Calculated properties

A defect pair of a vacant boron site and a sulfur-on-nitrogen substitution in boron nitride (No. 216) (charge +1, spin 1/2, about Cs symmetry, nucleus: N with 3 B at 1.53 to 1.56 Å, 2.86 Å from the atom with the most spin) was studied in DD-PBE0 on HSE06 geometries (remark: may be spin-contaminated), where its isotropic part of the nitrogen-14 hyperfine tensor equals -50.3 MHz, its dipolar hyperfine coupling T of ¹⁴N (A∥ = A_iso + 2T) equals -29.0 MHz, its ¹⁴N quadrupole coupling constant e²qQ/h equals 2.48 MHz and its ∫(ρ↑ − ρ↓) dV over the atom's Voronoi cell equals -0.516 electrons.
A defect pair of an oxygen-on-nitrogen substitution and a carbon-on-nitrogen substitution in 2H-aluminium nitride (charge -1, spin 1/2, about Cs symmetry, nucleus: N with 4 Al at 1.86 to 1.91 Å, 1.9 Å from the atom with the most spin, mean of 2 alike) was studied in DD-PBE0 on HSE06 geometries (remark: this charge is never the stable one), where its isotropic part of the nitrogen-14 hyperfine tensor equals 28.1 MHz, its dipolar hyperfine coupling T of ¹⁴N (A∥ = A_iso + 2T) equals 1.80 MHz, its ¹⁴N quadrupole coupling constant e²qQ/h equals 0.27 MHz and its ∫(ρ↑ − ρ↓) dV over the atom's Voronoi cell equals 0.053 electrons.
A defect pair of a phosphorus-on-nitrogen substitution and a phosphorus-on-nitrogen substitution in wurtzite gallium(III) nitride (No. 186) (charge +1, spin 1/2, about Cs symmetry, nucleus: N with 4 Ga at 1.92 to 1.96 Å, 3.3 Å from the atom with the most spin, mean of 2 alike) was studied in r2SCAN on HSE06 geometries (remark: this charge is never the stable one; in a test radical the isotropic part was over 25% off the all-electron value), where its isotropic part of the nitrogen-14 hyperfine tensor equals 9.53 MHz and its dipolar hyperfine coupling T of ¹⁴N (A∥ = A_iso + 2T) equals 3.27 MHz.